{"formula": "thermal ALD of Mo on Mo(110) from Mo((CH3)3CN)2(N(CH3)2)2, then O3, then H2", "case": "doses: 10 Pa for 2 s then 100 Pa for 10 s then 100 Pa for 10 s, with 5 s purges", "xc": "a mean-field microkinetic model on RPBE//rev-vdW-DF2 (worse than guessing on published processes)", "remark": "this model missed its lab check; the model has no sink for the precursor's carbon, so any that stays limits growth; saturation is unsure, as dense layers rebuild the surface; no growth of Mo; that may be false, as this functional puts deposition too far uphill", "net growth per cycle of molybdenum at a deposition temperature of 400 °C [atoms/nm²]": 0.00}
{"formula": "thermal atomic layer deposition of Mo3Si from MoI4, followed by Si2Cl6 and then H2, on the Si-terminated Mo3Si(110) surface", "case": "doses: 10 Pa for 2 s then 100 Pa for 10 s then 100 Pa for 10 s, with 5 s purges", "xc": "a mean-field microkinetic model on rev-vdW-DF2 (worse than guessing on published processes)", "remark": "this model missed its lab check; growth from the precursor alone may be false; by-products leave only because the model's crowding weakens their binding; unlimited, CVD-like growth from an endless supply of gas, with solid MoI2 favoured", "net growth per cycle of molybdenum at a deposition temperature of 200 °C [atoms/nm²]": 4.7, "net growth per cycle of silicon at a deposition temperature of 200 °C [atoms/nm²]": 1.8}
{"formula": "thermal ALD of MoSi2 on Si-terminated tetragonal MoSi2(112) using Mo(PF3)6 and then Si2H6", "case": "doses: 10 Pa for 2 s then 100 Pa for 10 s, with 5 s purges", "xc": "a mean-field microkinetic model on RPBE//rev-vdW-DF2 (worse than guessing on published processes)", "remark": "this model missed its lab check; saturation is unsure, as dense layers rebuild the surface; no growth of MoSi2; that may be false, as this functional puts deposition too far uphill", "net growth per cycle of molybdenum at a deposition temperature of 400 °C [atoms/nm²]": 0.00, "net growth per cycle of silicon at a deposition temperature of 400 °C [atoms/nm²]": 0.00}